formula	space group	theory	result
LiFe3Al4	I4/mmm	DFT-PBEsol	magnetization M 0.08 μ_B/atom
Y2ScFe6Os3B6	C222	DFT-r2SCAN	max. atomic moment 2.39 Bohr magnetons; magnetization 0.21 T; absolute spin polarisation at the Fermi level 17 %; ferromagnetic stabilization energy relative to the lowest competing magnetic order -17 meV per magnetic atom